First-principles data

tetragonal PbY5Te4 (space group #87) / r²SCAN+rVV10 / principal EFG component Vzz at the Pb site 7.11 ×10²¹ V/m² / (Vxx − Vyy)/Vzz at the Pb site 0.00 / principal EFG component Vzz at the Te site 1.67 ×10²¹ V/m² / (Vxx − Vyy)/Vzz at the Te site 0.06
tetragonal Y2Sc4Si3O2 (space group #139) / r²SCAN / principal EFG component Vzz at the Y site -4.51 ×10²¹ V/m² / (Vxx − Vyy)/Vzz at the Y site 0.00 / principal EFG component Vzz at the Sc site -2.93 ×10²¹ V/m² / (Vxx − Vyy)/Vzz at the Sc site 0.22 / absolute value of eQV_zz/h at the scandium nucleus 15.6 MHz / max. NQR freq. (Sc) 3.32 MHz
AgAlO2 (space group P63/mmc) / r²SCAN / principal EFG component Vzz at the Ag site -17.1 ×10²¹ V/m² / (Vxx − Vyy)/Vzz at the Ag site 0.00 / principal EFG component Vzz at the Al site 1.10 ×10²¹ V/m² / (Vxx − Vyy)/Vzz at the Al site 0.00 / absolute value of eQV_zz/h at the aluminum nucleus 3.89 MHz / max. NQR freq. (Al) 1.17 MHz
monoclinic Y3ZrSb4 (space group #13) / r²SCAN+rVV10 / principal EFG component Vzz at the Zr site 0.77 ×10²¹ V/m² / (Vxx − Vyy)/Vzz at the Zr site 0.09 / absolute value of eQV_zz/h at the zirconium nucleus 3.29 MHz / max. NQR freq. (Zr) 0.987 MHz
tetragonal Sr2Pt4Si2As (space group #119) / r²SCAN / principal EFG component Vzz at the Sr site -1.96 ×10²¹ V/m² / (Vxx − Vyy)/Vzz at the Sr site 0.95 / absolute value of eQV_zz/h at the strontium nucleus 14.4 MHz / max. NQR freq. (Sr) 2.22 MHz / principal EFG component Vzz at the Si site -1.56 ×10²¹ V/m² / (Vxx − Vyy)/Vzz at the Si site 0.53
LiBa2CuH6 (space group Fm-3m) / r²SCAN / principal EFG component Vzz at the Li site 0.00 ×10²¹ V/m² / principal EFG component Vzz at the Ba site 0.00 ×10²¹ V/m² / principal EFG component Vzz at the Cu site 0.00 ×10²¹ V/m² / principal EFG component Vzz at the H site 0.137 ×10²¹ V/m² / (Vxx − Vyy)/Vzz at the H site 0.00 / absolute value of eQV_zz/h at the hydrogen nucleus 0.0094 MHz
monoclinic Y3Ag2Zn4 (space group #12) / r²SCAN / principal EFG component Vzz at the Ag site 14.3 ×10²¹ V/m² / (Vxx − Vyy)/Vzz at the Ag site 0.05
La2MgCu4Ga3 (space group P-4m2) / r²SCAN / principal EFG component Vzz at the La site 7.28 ×10²¹ V/m² / (Vxx − Vyy)/Vzz at the La site 0.30 / absolute value of eQV_zz/h at the lanthanum nucleus 36.2 MHz / max. NQR freq. (La) 7.69 MHz / principal EFG component Vzz at the Mg site 1.01 ×10²¹ V/m² / (Vxx − Vyy)/Vzz at the Mg site 0.00
monoclinic Tl2MgMnBr6 (space group #14) / r²SCAN+U+rVV10 / principal EFG component Vzz at the Tl site 3.75 ×10²¹ V/m² / (Vxx − Vyy)/Vzz at the Tl site 0.94 / principal EFG component Vzz at the Mg site -0.119 ×10²¹ V/m² / (Vxx − Vyy)/Vzz at the Mg site 0.56 / absolute value of eQV_zz/h at the magnesium nucleus 0.573 MHz / max. NQR freq. (Mg) 0.163 MHz
hexagonal Ga2Se3 (space group #178) / r²SCAN+rVV10 / principal EFG component Vzz at the Ga site -5.17 ×10²¹ V/m² / (Vxx − Vyy)/Vzz at the Ga site 0.50 / absolute value of eQV_zz/h at the gallium nucleus 21.4 MHz / max. NQR freq. (Ga) 11.1 MHz
orthorhombic CaAu10Sn (space group #47) / r²SCAN / principal EFG component Vzz at the Ca site 2.21 ×10²¹ V/m² / (Vxx − Vyy)/Vzz at the Ca site 0.14 / absolute value of eQV_zz/h at the calcium nucleus 2.18 MHz / max. NQR freq. (Ca) 0.465 MHz / principal EFG component Vzz at the Sn site 8.75 ×10²¹ V/m² / (Vxx − Vyy)/Vzz at the Sn site 0.25
monoclinic IrGe13Si17P (space group #6) / r²SCAN / principal EFG component Vzz at the P site -4.59 ×10²¹ V/m² / (Vxx − Vyy)/Vzz at the P site 0.25
C4H14Br4N2Sn (space group P21/c) / r²SCAN+rVV10 / principal EFG component Vzz at the N site -3.92 ×10²¹ V/m² / (Vxx − Vyy)/Vzz at the N site 0.46 / absolute value of eQV_zz/h at the nitrogen nucleus 1.94 MHz / max. NQR freq. (N) 1.68 MHz / principal EFG component Vzz at the Sn site 3.41 ×10²¹ V/m² / (Vxx − Vyy)/Vzz at the Sn site 0.59
LaAlSi (space group I-4m2) / r²SCAN / principal EFG component Vzz at the Al site 0.87 ×10²¹ V/m² / (Vxx − Vyy)/Vzz at the Al site 0.44 / absolute value of eQV_zz/h at the aluminum nucleus 3.08 MHz / max. NQR freq. (Al) 0.894 MHz / principal EFG component Vzz at the Si site -2.03 ×10²¹ V/m² / (Vxx − Vyy)/Vzz at the Si site 0.69
Y3Mg2Pt3In (space group Amm2) / r²SCAN / principal EFG component Vzz at the Mg site 0.85 ×10²¹ V/m² / (Vxx − Vyy)/Vzz at the Mg site 0.40 / absolute value of eQV_zz/h at the magnesium nucleus 4.07 MHz / max. NQR freq. (Mg) 1.19 MHz / principal EFG component Vzz at the In site 3.40 ×10²¹ V/m² / (Vxx − Vyy)/Vzz at the In site 0.35
ScMg2Pd2Zn (space group Pmc21) / r²SCAN / principal EFG component Vzz at the Sc site 1.34 ×10²¹ V/m² / (Vxx − Vyy)/Vzz at the Sc site 0.74 / absolute value of eQV_zz/h at the scandium nucleus 7.10 MHz / max. NQR freq. (Sc) 1.43 MHz / principal EFG component Vzz at the Zn site 2.73 ×10²¹ V/m² / (Vxx − Vyy)/Vzz at the Zn site 0.92
RbAlSiO4 (space group Pna21) / r²SCAN / principal EFG component Vzz at the Rb site 4.03 ×10²¹ V/m² / (Vxx − Vyy)/Vzz at the Rb site 0.27 / absolute value of eQV_zz/h at the rubidium nucleus 13.0 MHz / max. NQR freq. (Rb) 6.58 MHz / principal EFG component Vzz at the Al site -0.26 ×10²¹ V/m² / (Vxx − Vyy)/Vzz at the Al site 0.97
monoclinic VNi4Zn (space group #12) / r²SCAN / principal EFG component Vzz at the V site -0.44 ×10²¹ V/m² / (Vxx − Vyy)/Vzz at the V site 0.71 / absolute value of eQV_zz/h at the vanadium nucleus 0.548 MHz / max. NQR freq. (V) 0.111 MHz / principal EFG component Vzz at the Zn site 2.67 ×10²¹ V/m² / (Vxx − Vyy)/Vzz at the Zn site 0.22
rhombohedral CeYSeS (space group #160) / r²SCAN / principal EFG component Vzz at the Y site 0.19 ×10²¹ V/m² / (Vxx − Vyy)/Vzz at the Y site 0.75 / principal EFG component Vzz at the Se site 0.79 ×10²¹ V/m² / (Vxx − Vyy)/Vzz at the Se site 0.18 / principal EFG component Vzz at the S site -0.26 ×10²¹ V/m² / (Vxx − Vyy)/Vzz at the S site 0.04
orthorhombic NaLi2I2Br (space group #36) / r²SCAN+rVV10 / principal EFG component Vzz at the Na site 0.27 ×10²¹ V/m² / (Vxx − Vyy)/Vzz at the Na site 0.32 / absolute value of eQV_zz/h at the sodium nucleus 0.681 MHz / max. NQR freq. (Na) 0.346 MHz / principal EFG component Vzz at the Li site -0.027 ×10²¹ V/m² / (Vxx − Vyy)/Vzz at the Li site 0.15
trigonal CsTlSeO3 (space group #164) / r²SCAN / principal EFG component Vzz at the O site 13.8 ×10²¹ V/m² / (Vxx − Vyy)/Vzz at the O site 0.01 / absolute value of eQV_zz/h at the oxygen nucleus 8.55 MHz / max. NQR freq. (O) 2.57 MHz
monoclinic Cd3PtO2(BO3)2 (space group #12) / r²SCAN / principal EFG component Vzz at the B site 2.58 ×10²¹ V/m² / (Vxx − Vyy)/Vzz at the B site 0.52 / absolute value of eQV_zz/h at the boron nucleus 2.53 MHz / max. NQR freq. (B) 1.32 MHz
monoclinic MgFeGa4O8 (space group #8) / r²SCAN+U / principal EFG component Vzz at the Mg site 0.155 ×10²¹ V/m² / (Vxx − Vyy)/Vzz at the Mg site 0.31 / absolute value of eQV_zz/h at the magnesium nucleus 0.744 MHz / max. NQR freq. (Mg) 0.219 MHz / principal EFG component Vzz at the Fe site 20.3 ×10²¹ V/m² / (Vxx − Vyy)/Vzz at the Fe site 0.43
triclinic CaSn4Se6 (space group #1) / r²SCAN+rVV10 / principal EFG component Vzz at the Ca site 0.95 ×10²¹ V/m² / (Vxx − Vyy)/Vzz at the Ca site 0.92 / absolute value of eQV_zz/h at the calcium nucleus 0.937 MHz / max. NQR freq. (Ca) 0.183 MHz
Ba2Rh3PtSn4 (space group P-4m2) / r²SCAN / principal EFG component Vzz at the Ba site -1.50 ×10²¹ V/m² / (Vxx − Vyy)/Vzz at the Ba site 0.44 / absolute value of eQV_zz/h at the barium nucleus 8.55 MHz / max. NQR freq. (Ba) 4.41 MHz
monoclinic Ni4AlSi2 (space group #11) / r²SCAN / principal EFG component Vzz at the Al site 3.22 ×10²¹ V/m² / (Vxx − Vyy)/Vzz at the Al site 0.09 / absolute value of eQV_zz/h at the aluminum nucleus 11.4 MHz / max. NQR freq. (Al) 3.42 MHz
WP2 (space group Cmc21) / r²SCAN / principal EFG component Vzz at the W site 15.1 ×10²¹ V/m² / (Vxx − Vyy)/Vzz at the W site 0.87
monoclinic SrCa4Pd2 (space group #11) / r²SCAN / principal EFG component Vzz at the Sr site 3.04 ×10²¹ V/m² / (Vxx − Vyy)/Vzz at the Sr site 0.73 / absolute value of eQV_zz/h at the strontium nucleus 22.4 MHz / max. NQR freq. (Sr) 3.57 MHz
CaLaY2Fe (space group P4/mmm) / r²SCAN / principal EFG component Vzz at the Ca site 0.28 ×10²¹ V/m² / (Vxx − Vyy)/Vzz at the Ca site 0.95 / absolute value of eQV_zz/h at the calcium nucleus 0.276 MHz / max. NQR freq. (Ca) 0.053 MHz / principal EFG component Vzz at the La site -3.65 ×10²¹ V/m² / (Vxx − Vyy)/Vzz at the La site 0.83
orthorhombic HfNiRhCu (space group #47) / r²SCAN / principal EFG component Vzz at the Hf site 2.91 ×10²¹ V/m² / (Vxx − Vyy)/Vzz at the Hf site 0.02 / absolute value of eQV_zz/h at the hafnium nucleus 237 MHz / max. NQR freq. (Hf) 50.8 MHz / principal EFG component Vzz at the Ni site 3.84 ×10²¹ V/m² / (Vxx − Vyy)/Vzz at the Ni site 0.98
GaVF4 (space group C2/c) / r²SCAN+U / principal EFG component Vzz at the Ga site -4.53 ×10²¹ V/m² / (Vxx − Vyy)/Vzz at the Ga site 0.42 / absolute value of eQV_zz/h at the gallium nucleus 18.7 MHz / max. NQR freq. (Ga) 9.64 MHz / principal EFG component Vzz at the V site -8.02 ×10²¹ V/m² / (Vxx − Vyy)/Vzz at the V site 0.22
C18H12F2O6 (space group P21/c) / r²SCAN+rVV10 / principal EFG component Vzz at the F site 27.5 ×10²¹ V/m² / (Vxx − Vyy)/Vzz at the F site 0.16